{"formula": "Ni4PtMn", "sg": "Cmmm, orthorhombic", "case": "+1.5% [100] uniaxial strain, lateral dimensions fixed", "xc": "SevenNet-l3i5 (machine-learned potential)", "remark": "without LO-TO splitting", "top optical phonon [cm⁻¹]": 236}
{"formula": "Cd4GeS5", "sg": "I4/mmm, tetragonal", "case": "same cell size and shape as Cd4SnS5", "xc": "r2SCAN meta-GGA", "remark": "without LO-TO splitting", "top optical phonon [cm⁻¹]": 250}